First-principles data

Q: What does PBEsol on HSE06 geometries give for the aluminum–vacancy complex (Al_Si–V_N) in beta-Si3N4 (-1 charge state, spin-1/2, at the N site with 3 Si neighbors at an average distance of 1.73 Å, near-Cs symmetry)?
A: The spin population summed over all Al atoms is 0.09 electrons, the spin population summed over all N atoms is 0.30 electrons and the spin population summed over all Si atoms is 0.60 electrons.

Q: What does r²SCAN+rVV10 give for the reaction [C5H9O2]* + Mo(CO)6 → [C5H9O2]Mo(CO)5* + CO at a full inhibitor layer of pivalic acid (bound by tBuCOOH + OH* → C5H9O2* + H2O; 2.8 per nm²), less one molecule per cell, on OH-terminated amorphous SiO2 (4.1 OH nm⁻²) (1.45 nm² of surface per supercell) (remark: not checked against measurements; one patch of a glass that a learned potential made; the slab has a lower form)?
A: The reaction energy before product desorption, relative to the separated reactants is 0.32 eV.

Task: estimate the DFT (PBEsol) result for β′-AgZn (Pm-3m) (remark: not checked against measurements).
Answer: combined area of the spin-up and spin-down Fermi surfaces 38.1 Å⁻², vF (Fermi-surface average) 14.9 ×10⁵ m/s and Fermi-level DOS per atom 0.242 states/(eV atom)

Task: estimate the RPBE//r²SCAN+rVV10 result for the removal of one surface atom as AlI3(g) on clean RuAl(110) surface after uptake of 12.0 I atoms/nm² (periodic surface cell, 1.00 nm² in area) (remark: not checked against measurements; a rebuilt layer, which a real surface needn't reach; an upper bound; r2SCAN+rVV10's magnetism here may be an artefact).
Answer: lowest removal energy found among the sites, with any ligands supplied by the surface -0.22 eV

Q: What does r²SCAN+rVV10 give for 1L-WS2 on polar 1L-Ga2S3 (α-In2Se3 type) (30°-twisted 2×2-on-√3×√3 heterostructure, misfit strain in the polar layer, its tetrahedral side in contact, its dipole directed toward WS2) (remark: not checked against measurements)?
A: The calculated bandgap is 1.81 eV.

Task: estimate the harmonic transition-state theory on r²SCAN+rVV10//rev-vdW-DF2 result for the reaction Me-amd* → CH3NC(CH2)NCH3* + H* on Si-terminated NiSi2(111) (Me-amd: N,N'-dimethylacetamidinate) (remark: the same calculation in rev-vdW-DF2 missed its lab check on barriers).
Answer: lg(k_fwd/s⁻¹) at 200 °C 3.5, lg(k_fwd/s⁻¹) at 300 °C 5.1, lg(k_fwd/s⁻¹) at 400 °C 6.2 and common logarithm of the rate constant of the back reaction in s⁻¹ per site, at 300 °C and unit coverages 5.8

Q: What does harmonic transition-state theory on optB88-vdW//rev-vdW-DF2 give for CH3NH(a) → CH3(a) + NH(a), Al3Sc(111), Al/Sc termination (remark: the same calculation in rev-vdW-DF2 missed its lab check on barriers)?
A: The lg(k_fwd/s⁻¹) at 200 °C is 1.0, the lg(k_fwd/s⁻¹) at 300 °C is 3.2, the lg(k_fwd/s⁻¹) at 400 °C is 4.8 and the common logarithm of the rate constant of the back reaction in s⁻¹ per site, at 300 °C and unit coverages is -6.0.

Q: What does r²SCAN+rVV10 give for an unsupported (111) nanosheet comprising 5 cationic layers of orthorhombic Pca21-HfO2 (polar axis along c, in-plane lattice parameters relaxed, areas refer to the as-cut cell, clean surfaces) (remark: not checked against measurements)?
A: The average bond length in cation layer 1 from the positive polar surface is 2.104 angstrom, the average bond length in cation layer 2 from the positive polar surface is 2.115 angstrom, the average bond length in cation layer 3 from the positive polar surface is 2.115 angstrom, the average bond length in cation layer 4 from the positive polar surface is 2.116 angstrom and the average bond length in cation layer 5 from the positive polar surface is 2.098 angstrom.

Task: estimate the PBE0-D3(BJ)//ωB97X-D3(BJ) result for the gas-phase dissociative ionization e⁻ + Cu(acac)(N2) → Cu(N2) + acac⁺ (rearranged) + 2 e⁻ (acac: acetylacetonato) (remark: not checked against measurements; a ligand is only loosely held, with no true bond).
Answer: Eth (thermochemical, 0 K) 12.42 eV

Task: estimate the HSE06 on r²SCAN geometries result for a Ga atom (bonded to 4 O; 3.52 Å from the defect) at an O vacancy holding one H (charge +1; as H on metal; the missing O was bonded to 3 Ga; nearest metals Ga at 1.7 Å, Ga at 1.8 Å, Ga at 2.2 Å, Ga at 3.5 Å and Ga at 3.5 Å) in amorphous gallium-zinc oxide (5:1 Ga:Zn) (remark: such values missed their lab check; a learned potential made the glass).
Answer: gallium-71 quadrupolar coupling C_Q -25.9 MHz

Task: estimate the scalar-relativistic r²SCAN result for the Li–Cs pair (neutral atoms, isolated) (most stable electronic state found within the spin-unrestricted approach).
Answer: 2M_S at R = 0.8 Å 2, 2M_S at R = 0.9 Å 2, 2M_S at R = 1 Å 2, 2M_S at R = 1.1 Å 2, 2M_S at R = 1.2 Å 2 and 2M_S at R = 1.3 Å 2

Task: estimate the DFT (r2SCAN) result for an O atom (neighbours Ga at 1.87 Å (which has 4 O), Ga at 1.88 Å (4 O), Zn at 2.07 Å (4 O); 3.44 Å from the defect) at interstitial H (charge -1; as H on metal; nearest metals Zn at 1.6 Å, Ga at 2.4 Å, Zn at 2.8 Å, Zn at 2.9 Å and Zn at 3.0 Å) in amorphous multicomponent oxide with In, Ga and Zn cations in a mole ratio of 1:3:6 (remark: such values missed their lab check; a learned potential made the glass; usually not the lowest form at this charge).
Answer: ¹⁷O QCC (C_Q) 3.67 MHz and η (EFG) 0.52

Task: estimate the HISS result for a vacancy of C in C (Fd-3m) (net spin 0 μB at charge 0 and 1 μB at charge -1, in a metastable form at charge -1) (remark: the spin is unsure; may be a broken-symmetry spin state; such values missed their lab check).
Answer: emission bandwidth at 0 K for electron capture by a center of charge 0 0.23 eV and PL band width W(0 K) for hole capture by the -1 state 0.25 eV

Task: estimate the TASK on r²SCAN geometries result for SiGe (F-43m) with B on 3.7% of the Si sites (8.7×10²⁰ cm⁻³) (ordered alloy, periodic array of neutral dopants, at the undoped r2SCAN lattice, no spin-orbit coupling) (remark: not checked against measurements).
Answer: Fermi-surface band velocity as a fraction of the undoped band's, corrected for folding by the dopant superlattice 1, spectral weight retained by the unfolded band at EF 99 %, boron admixture in the band at the Fermi energy 2.0 % and projection of the pristine host band onto the atom the dopant replaces, at the Fermi surface 1.5 %

Q: What does PBE0-D3(BJ) give for gaseous MoHCl3?
A: The Mo-H bond distance, center to ligand is 1.649 angstrom, the Mo-Cl bond distance, center to ligand is 2.226 angstrom, the IAO partial charge of the central Mo atom is 1.00 e and the central-atom Mo charge from Bader charge analysis is 1.71 e.

Task: estimate the CCSD(T)//ωB97X-D3(BJ) result for the gas-phase EI fragmentation pathway RhO(OH)2 + e⁻ → Rh(OH)2 + O⁺ + 2e⁻ (remark: not checked against measurements; a large triples correction).
Answer: Eth (thermochemical, 0 K) 17.57 eV